According to r²SCAN, an α-In2Se3-type monolayer of Al2S2Se (S-Al-S-Al-Se from the bottom) (the polar form is the one with its fourfold metal below, in a form with sixfold metals and the middle anion off-centre, on its own relaxed lattice) (remark: not checked against measurements) has a total-energy difference E − E(polar) of 191.19 meV per 5-atom cell.
At the r²SCAN-D4//ωB97X-D3(BJ) level, the exchange reaction IrH3F3(g) + BH3(g) → IrH4F2(g) + BH2F(g) (remark: not checked against measurements; a species has a lower, rearranged form; strong spin-orbit coupling is left out; a species is a high-lying quartet, not what would really form) shows a ΔH_r(T = 298 K) of -141.5 kJ/mol.
According to RPBE//r²SCAN+rVV10, the etch step (*Ge)2GeBr2 + HBr(g) → (*Ge)GeBr3 + *GeH (HBr breaking the Ge-Ge back bond; once the site has reacted with 1 HBr) on Ge(111) with a monolayer of H (one on each outermost Ge atom) (1.25 nm² surface cell) (remark: not checked against measurements) has a ΔE_ads prior to reaction (< 0 when bound) of 0.02 eV and an energy of reaction (infinitely separated reactants to product) of 0.20 eV.
At the RPBE//rev-vdW-DF2 level, (CH3)2NNH2* → CH3N(CH2)NH2* + H* on Cp-precovered Mo(110) (2.3 Cp/nm²) (surface cell area 1.75 nm²) (remark: the clean surface's cell may differ in width) shows a ΔE_a,app (covered − clean), with gas-phase reference states of 1.10 eV.
At the r²SCAN level, model 3 of an O vacancy near the interface of SiO2 on polar 4H-SiC faces (depth 2.7 Å from interface 1 into amorphous SiO2, 4H-SiC Si face (0001), site bonded to 2 Si) (remark: one site in one model; shallow levels aren't counted) shows a stable charge state at the VBM of 4H-SiC of 2 e and a q(E_F = E_C), 4H-SiC of 0.00 e.
According to HSE, a Si vacancy close to the SiO2/strained Si0.75Ge0.25(110) interface (in-plane lattice constant of Si) (d = 2.9 Å from interface 1 into Si0.75Ge0.25, Ge_2Si_2 coordination, Fermi level at the Si0.75Ge0.25 valence-band maximum, Si reference) (remark: one site in one model; includes a wider rearrangement of the stack; its rebonding leaves an atom further out short of a bond; not converged with the cell's size; not checked against measurements) has a defect formation energy E_f for q = +1 of 3.06 eV and a defect formation energy E_f for q = 0 of 2.86 eV.
At the ωB97M-V/SMD//B3LYP-D4 level, the solution-phase oxidation by HO2⁻ of the Si–Sn linkage in SiH2(OH)–SnH3 (a cluster mimicking SiGeSn, with water as solvent) (stepwise oxidative pathway, 1 M etchant, 3 added explicit waters) (remark: this method missed its lab check) shows an adduct-intermediate electronic energy measured from the reactants at infinite separation of -70.0 kJ/mol and a relative electronic energy of TS2 (Sn-O forming, Si-Sn breaking, O-O breaking, H transfer) vs. separated reactants of -49.5 kJ/mol.
At the r²SCAN on HSE06 geometries level, gallium substituting for phosphorus (Ga(P)) in InP (charge +3, spin 1/2, about Cs symmetry, nucleus: P with 4 In at 2.51 to 2.58 Å, 4.52 Å from the atom with the most spin, mean of 2 alike) (remark: this charge is never the stable one) shows a N↑ − N↓ in the atom's Voronoi cell of 0.047 electrons.
According to transition-state theory with Eckart tunneling on r²SCAN-D4//ωB97X-D3(BJ), the gas-phase formation of TiBrCl3 and HBr from TiBr2Cl2 and HCl by protonolysis (remark: the same calculation in ωB97M-V missed its lab check on rates) has a log10 of the high-pressure-limit rate constant (cm³ molecule⁻¹ s⁻¹) at 100 °C of -19.0, a log10 of the high-pressure-limit rate constant (cm³ molecule⁻¹ s⁻¹) at 200 °C of -17.7, a log10 of the high-pressure-limit rate constant (cm³ molecule⁻¹ s⁻¹) at 300 °C of -16.8 and a log10 of the high-pressure-limit rate constant (cm³ molecule⁻¹ s⁻¹) at 400 °C of -16.1.
At the HSE06 on r²SCAN geometries level, an O atom (bonded to 1 In, 2 Ga and 1 Zn at 1.90 to 2.32 Å) in amorphous indium gallium zinc oxide with an atomic ratio of In:Ga:Zn = 2:1:3 (non-defective cell, melt-quench realization 7) (remark: such values missed their lab check; a learned potential made the glass) shows a ¹⁷O QCC (C_Q) of -1.53 MHz.
At the r²SCAN level, interstitial P in Ni3Si [Pm-3m] (another low site, P next to 8 Ni and 2 Si, host Ni displaced off the lattice sites, 1.01 Å from the nearest ideal Ni site) (remark: rough, from a coarse k-mesh) shows a trace of the relaxation volume tensor of 19.7 Å³.
At the RPBE//rev-vdW-DF2 level, the reaction Ni(cyclo[C(CHCH3)CHCHCHCH])(EtCp)* → Ni(EtCp)* + cyclo[C(CHCH3)CHCHCHCH]* on Al-terminated NiAl(100) (remark: this method puts whole depositions too far uphill; a bond is so stretched that an adsorbate may be little more than its pieces) shows an energy of reaction with all species adsorbed separately of -1.19 eV.